First-principles data

compound; space group; system; method; remark; substitutional energy [eV]
HfNbN2; P-6m2; O substituting for N, 1 in 18; SevenNet-0 (machine-learned potential); -; -0.72
tetragonal zirconium dihydride; -; oxygen at the hydrogen position (OH), 1 out of 32; DFT (PBEsol); -; -3.58
ordered Sn0.25Ge0.75; P3m1; aluminum at the germanium position (AlGe) (site 3 of 9), 1 out of 27; WC; doubtful: it includes the strain energy of another functional's geometry; -0.01
Si6C5Ge; Pmm2; indium at the silicon position (InSi) (site 1 of 4), 1 out of 24; PET-OMAD-S (machine-learned potential); -; 2.12
P; -; Si substituting for P in a sheet, 1 in 32; DFT (LDA); doubtful: it includes the strain energy of another functional's geometry; 1.18
Ga2AlAs3; Cm; Zn substituting for Ga, 1 in 10; PBE+D3(BJ); doubtful: it includes the strain energy of another functional's geometry; 0.77
ordered In1.5Ga0.5O3; R3; zinc at the gallium position (ZnGa), 1 out of 4; MACE-MPA-0+D3(BJ) (machine-learned potential); -; 1.99
zinc-blende indium phosphide; F-43m; cadmium at the indium position (CdIn), 1 out of 16; DFT (PBE); doubtful; 0.90
ordered Sr0.25Ca0.75Mg2; P3m1; yttrium at the calcium position (YCa) (next to 1 Ca, 12 Mg and 3 Sr), 1 out of 9; LAK; doubtful: it includes the strain energy of another functional's geometry; 0.01
TaSnSe4; P2/m; indium at the tin position (InSn), 1 out of 4; PET-OMat-S (machine-learned potential); doubtful: it includes the strain energy of another functional's geometry; -0.03
Cu2GaBi; P-6m2; antimony at the bismuth position (SbBi), 1 out of 8; PET-OMat-S (machine-learned potential); -; -0.41
NaBiTe2; R-3m; tin at the bismuth position (SnBi), 1 out of 7; PET-OMat-S (machine-learned potential); -; 0.20
Cs2LiIrC6N6; Fm-3m; K substituting for Cs, 1 in 4; DFT (PBEsol); -; 0.56
TiSnSe4; P3m1; Ga substituting for Ti, 1 in 4; PBE+D3(BJ); -; 2.49
Co3Si; P63/mmc; Fe substituting for Co, 1 in 18; AM05; doubtful: it includes the strain energy of another functional's geometry; 0.11
W2MoS6; P1; tantalum at the molybdenum position (TaMo), 1 out of 4; PBE+D3(BJ); -; -0.62
β-gallium(II) sulfide; -; tin at the gallium position (SnGa), +1% biaxial strain in the (0001) plane, 1/16 doping; PBE+D3(BJ); -; 1.76
TiSiC2; P3m1; phosphorus at the carbon position (PC) (site 2 of 6), 1 out of 24; DFT (PBE); doubtful: it includes the strain energy of another functional's geometry; 1.21
Ni3InBi; P-6m2; Cd substituting for In, 1 in 6; DFT (LDA); doubtful: it includes the strain energy of another functional's geometry; 0.63
NbWSe4; P-6m2; bismuth at the tungsten position (BiW), 1 out of 4; DFT (PBEsol); doubtful: it includes the strain energy of another functional's geometry; 4.01
Si7C; P-43m; arsenic at the carbon position (AsC), 1 out of 4; DFT (PBE); -; -1.46
TaW3Si8; P4/mmm; molybdenum at the tungsten position (MoW) (site 2 of 2), 1 out of 6; MACE-MPA-0 (machine-learned potential); -; -0.29
InSb3Te6; R3m; I substituting for Te (site 2 of 6), 1 in 24; PBE+D3(BJ); -; -0.22
IGZO; R3m; cadmium at the gallium position (CdGa), 1 out of 4; DFT (LDA); -; 4.03